When dicobalt hexacarbonyl tert-butylacetylene adsorbed on a full inhibitor layer of (dimethylamino)trimethylsilane (bound by SiMe3(NMe2) + H* → SiC3H9* + C2H7N; 2.8 per nm²) on OH-terminated amorphous SiO2 (4.1 OH nm⁻²) (1.45 nm² cell, gas at 10 Pa) is calculated with transition-state theory on HSE06-D3(BJ)//r²SCAN+rVV10 (remark: not checked against measurements; one patch of a glass that a learned potential made; the slab has a lower form; with estimated vibrations), the log10 θ_mol,eq (fractional, non-reactive) at 250 °C is -9.4. We ran transition-state theory on rev-vdW-DF2//r²SCAN+rVV10 on MoF6 adsorbed on a full inhibitor layer of butanethiol (bound by BuSH → C4H9S* + ½ H2; 6.1 per nm²), less one molecule per cell, on bare W(110) (1.48 nm² cell) (remark: not checked against measurements; the inhibitors move aside, over an unknown barrier; the reference layer relaxed to a lower form; with estimated vibrations) and found that its Ea(molecular desorption, 400 °C) in the Arrhenius rate law is 2.46 eV, its log10 of the molecular desorption rate constant in s⁻¹ at 250 °C is -7.2, its log10 of the molecular desorption rate constant in s⁻¹ at 400 °C is -1.9 and its log10 of the molecular desorption rate constant in s⁻¹ at 550 °C is 1.5. We ran transition-state theory on rev-vdW-DF2//r²SCAN+rVV10 on the reaction Ir(acac)3 → C15H20IrO6* + H* (by C-H scission; Ir(acac)3 = tris(acetylacetonato)iridium) at a full inhibitor layer of (dimethylamino)trimethylsilane (bound by SiMe3(NMe2) → SiC5H14N* + ½ H2; 1.9 per nm²), less one molecule per cell, on clean (0001) facet of Ru (1.57 nm² cell, gas at 10 Pa) (remark: not checked against measurements; with estimated vibrations) and found that its Arrhenius activation energy referenced to the adsorbed state at 250 °C is 0.04 eV, its log k (base 10, k in s⁻¹) for the surface reaction from the adsorbed state at 250 °C is 12.7, its log10 kr (reverse reaction, kr in s⁻¹) at 250 °C is 9.3 and its log10 of the reactive uptake coefficient at 250 °C is -0.5. We ran transition-state theory on optB88-vdW//r²SCAN+rVV10 on bis(ethylcyclopentadienyl)ruthenium adsorbed on a full inhibitor layer of imidazole (bound by imidazole → C3H3N2* + ½ H2; 3.9 per nm²), less one molecule per cell, on clean (100) surface of TiN (1.78 nm² cell, gas at 10 Pa) (remark: not checked against measurements; the inhibitors move aside, over an unknown barrier; with estimated vibrations) and found that its log10 θ_mol,eq (fractional, non-reactive) at 250 °C is 0.0.